According to RPA@r2SCAN, YSiGe [P63/mmc] has a formation energy of -0.5 eV/atom.
At the r2SCAN-L level, monoclinic Mn3Co2IrSi6 [C2/m] shows a formation energy of -0.3 eV/atom.
At the MACE-MPA-0 (machine-learned potential) level, PdAg [P21/m] shows a formation energy of 0.0 eV/atom.
At the BEEF-vdW level, TiPtAg2 [P21/m] (remark: doubtful: it includes the strain energy of another functional's geometry) shows a formation energy of -0.3 eV/atom.
At the MACE-MPA-0 (machine-learned potential) level, HgCd3STe3 [R3m] shows a formation energy of -0.4 eV/atom.
According to BEEF-vdW, rhombohedral Rh4Ru [R-3m] (remark: doubtful: it includes the strain energy of another functional's geometry) has a formation energy of 0.0 eV/atom.
At the MACE-MPA-0 (machine-learned potential) level, tetragonal CuNiPt6 [I4/mmm] shows a formation energy of -0.1 eV/atom.
At the MS-B86bl level, orthorhombic ordered Zr0.5Ti0.5FeIrGa [I222] (remark: doubtful: it includes the strain energy of another functional's geometry) shows a formation energy of -0.5 eV/atom.
At the BEEF-vdW level, rhombohedral ordered Sn0.125Ge0.5625Si0.3125 [R3m] (remark: doubtful: it includes the strain energy of another functional's geometry) shows a formation energy of 0.1 eV/atom.
At the DFT-r2SCAN level, hexagonal NaInAsH [P63mc] shows a formation energy of -0.4 eV/atom.
At the DFT-HSE06 level, orthorhombic Mg3SiO [Imma] (remark: doubtful: it includes the strain energy of another functional's geometry) shows a formation energy of -1.1 eV/atom.
According to DFT-r2SCAN, monoclinic Ir3Co4Ru [Cm] (remark: doubtful) has a formation energy of 0.1 eV/atom.
At the DFT-PBEsol level, tetragonal La2RhNiB2N2 [P-4m2] shows a formation energy of -1.1 eV/atom.
At the DFT-r2SCAN level, BaSrCa4O6 [C2/m] (remark: doubtful: it includes the strain energy of another functional's geometry) shows a formation energy of -3.1 eV/atom.
According to PET-OMat-S (machine-learned potential), Mn3Si2Te6 [P-31c] (remark: not the ground state) has a formation energy of -0.1 eV/atom.
According to DFT-HSE06, Co2Ag2CuRh [C2/m] (remark: doubtful: it includes the strain energy of another functional's geometry) has a formation energy of 0.1 eV/atom.
At the rev-vdW-DF2 level, tetragonal CuInSb [I4mm] (remark: doubtful: it includes the strain energy of another functional's geometry) shows a formation energy of 0.2 eV/atom.
According to PET-OMat-S (machine-learned potential), monoclinic Cd3Zn4SSe6 [Cm] has a formation energy of -0.7 eV/atom.
According to r2SCAN+D3(BJ), monoclinic Cu3AsS3Se [Cm] (remark: doubtful: it includes the strain energy of another functional's geometry) has a formation energy of -0.3 eV/atom.
At the PET-OMat-S (machine-learned potential) level, FeCo2Pt4Ni [P2/m] shows a formation energy of -0.1 eV/atom.
According to DFT (LDA), orthorhombic ordered Ga0.5Al0.5Bi [Aem2] (remark: doubtful: it includes the strain energy of another functional's geometry) has a formation energy of 0.1 eV/atom.
According to DFT-PBEsol, tetragonal BaCeCo2O6 [P4/mmm] has a formation energy of -2.1 eV/atom.
At the SevenNet-0+D3(BJ) (machine-learned potential) level, tetragonal BeCdGeO4 [I-4] shows a formation energy of -1.9 eV/atom.
At the r2SCAN+D3(BJ) level, CH4As2Te [P21/c] shows a formation energy of 0.5 eV/atom.